DFT results

Ga2Te5 [C2/m] was studied in rVV10, where its volume per atom equals 33.0 Å3/atom.

Rh3Pt [I4/mmm] was studied in GGA-PBEsol, where its volume per atom equals 13.9 Å3/atom.

Within PET-OMat-S (machine-learned potential), Ti4CoIr3Ge4 [Pm] is found to have a volume per atom of 15.1 Å3/atom.

Within GGA-PBEsol, Ag3Cu2Al3 [P3m1] is found to have a volume per atom of 15.1 Å3/atom.